First-principles data

Task: estimate the r²SCAN result for SnZn$_2$O$_4$ in R-3.
Answer: Young's modulus 93 GPa

Task: estimate the r²SCAN result for SrCuO2 in Cmcm.
Answer: Young's modulus 125 GPa

Q: What does r²SCAN give for NbSiSb in P4/nmm?
A: The Young's modulus is 256 GPa.

Task: estimate the r²SCAN result for HgCuAgGeTe$_4$ in I-4.
Answer: Young's modulus 48 GPa